Calculated properties

GaAlS3 (space group C2/m) by HSE06@PBE → calculated band gap 2.6 eV
CdZn2O3 (space group I-4m2) by HSE06@PBE → calculated band gap 1.6 eV
potassium hexafluoromolybdate(III) (K<sub>3</sub>MoF<sub>6</sub>) (space group Fm-3m, no. 225), pressure: 15 GPa by GGA-PBE → calculated band gap 1.8 eV
yttrium oxychloride (YOCl), 2D form by HSE06@PBE → calculated band gap 6.7 eV
Cu2Mn2AsSb (space group P4mm), -1.2% uniaxial strain along [001] by DFT-LDA (remark: not the ground state) → calculated band gap 0.0 eV
Nb<sub>2</sub>VTaO<sub>10</sub> (space group Cm, no. 8), pressure: 2.5 GPa by HSE06 hybrid DFT (remark: doubtful: the cells may differ in a second way, such as a distortion that only some of them made, so their differences needn't come from the stated change) → calculated band gap 2.3 eV
V<sub>6</sub>CN<sub>2</sub> (space group P312, no. 149), same cell size and shape as Ta<sub>6</sub>CN<sub>2</sub> by vdW-DF-cx → calculated band gap 0.0 eV
La3Ag (space group P63/mmc), at 3 GPa by PBE+D3(BJ) → calculated band gap 0.0 eV
eta-Hf3N2 (space group R-3m), +2% biaxial strain in the (0001) plane by rev-vdW-DF2 → calculated band gap 0.0 eV
LaYO3 (space group P3m1), -2.25% uniaxial strain along [1-100] by RPBE (remark: doubtful: the k-points may have missed a band edge, or a crossing of bands) → calculated band gap 4.1 eV
potassium niobate (KNbO<sub>3</sub>) (space group Amm2, no. 38), starting from the Pm structure by GW (G0W0@PBE) → calculated band gap 3.5 eV
PbInAg<sub>6</sub> (space group P4/mmm, no. 123) by LAK → calculated band gap 0.0 eV
Ga<sub>7</sub>InPAs<sub>7</sub> (space group Cm, no. 8) by GGA-PBE (remark: doubtful: the gap is so narrow that the bands may be crossed or inverted) → calculated band gap 0.0 eV
Ge<sub>3</sub>Si<sub>3</sub>N<sub>8</sub> (space group R-3m, no. 166), -1.2% uniaxial deformation along [0001] by r2SCAN meta-GGA → calculated band gap 3.2 eV
AlGaLi<sub>2</sub>Ge<sub>2</sub> (space group R3m, no. 160), +5.4% [11-20]/[0001] shear strain by GGA-PBEsol → calculated band gap 0.0 eV
rutile HfO2 (space group P42/mnm) by GW (G0W0@PBE) → calculated band gap 5.8 eV [experimental value: HfO2 (amorphous): band gap = 5.7 eV (electron energy loss spectroscopy)]
Zr3PtS8 (space group R-3m), -1% biaxial strain in the (11-20) plane by r2SCAN meta-GGA → calculated band gap 0.6 eV
WHfSe<sub>2</sub>Te<sub>2</sub>, 2D form by GGA-PBEsol → calculated band gap 0.0 eV
GaPt<sub>8</sub>Sc<sub>2</sub>Sb (space group R3m, no. 160), pressure: 3 GPa by r2SCAN+rVV10 → calculated band gap 0.0 eV
h-ScN (space group P63/mmc) by GW (G0W0@PBE) → calculated band gap 1.6 eV [experimental value: ScN (Fm-3m): band gap = 0.9 eV]
HgCaC<sub>2</sub>O<sub>6</sub> (space group R-3, no. 148) by B3LYP → calculated band gap 4.1 eV
TiW<sub>3</sub>SSe<sub>7</sub> (space group P3m1, no. 156) by PBE+D3(BJ) → calculated band gap 0.0 eV
NiCoWSi<sub>6</sub> (space group P3m1, no. 156), pressure: 2.5 GPa by DFT-LDA → calculated band gap 0.0 eV
Ti<sub>2</sub>Ba<sub>3</sub>O<sub>7</sub> (space group Fmm2, no. 42) by r2SCAN+rVV10 → calculated band gap 2.6 eV
cubic calcium titanate (space group Pm-3m, no. 221) by HSE06 hybrid DFT → calculated band gap 3.3 eV [experimental value: CaTiO3 (Pnma): band gap = 3.4 eV (n-type)]
AlB<sub>7</sub>N<sub>8</sub> (space group Cm, no. 8), pressure: 2 GPa by HSE06@PBE → calculated band gap 3.4 eV
BiSb<sub>3</sub>S<sub>6</sub>, 2D form by PBE0@PBE → calculated band gap 3.0 eV
MoNb<sub>2</sub>V<sub>2</sub>C<sub>5</sub> (space group R-3m, no. 166) by DFT-LDA → calculated band gap 0.0 eV
orthorhombic cesium lead bromide by HSE06@PBE → calculated band gap 3.6 eV
scheelite strontium tungstate (space group I4<sub>1</sub>/a, no. 88) by HSE06@PBE → calculated band gap 6.2 eV
GaInP<sub>2</sub> (space group P3m1, no. 156) by GGA-PBEsol → calculated band gap 0.9 eV [experimental value: GaInP2 (phase not stated): band gap = 1.83 eV (p-type)]
Mn<sub>2</sub>LuCsO<sub>6</sub> (space group P-6m2, no. 187), pressure: 1.5 GPa by SCAN → calculated band gap 0.4 eV